MACE-MPA-0 (machine-learned potential) gives AgCu5O2 (No. 8) a bulk modulus K of 95 GPa.